{"formula": "monoclinic HfO₂ with a fluorinated (001) face carrying bridging fluorine at an areal density of 7.6 nm⁻²", "case": "surface Hf atom (bonded to 4 O and 2 F, and to O of the adsorbate; 1.0 Å below the adsorbate-free surface's top heavy atom) beside intact adsorbed H2O2, coverage 0.95 per nm²", "xc": "HSE06 ΔSCF on r²SCAN+rVV10 geometries", "remark": "its lab check passed, but had no case like this; one of several forms of this termination; the surface is metastable, as it has a lower form; less sure for a transition metal in a compound", "hafnium 4f7/2 core-electron binding energy shift (ΔCEBE) from the same level in the substrate [eV]": 0.23}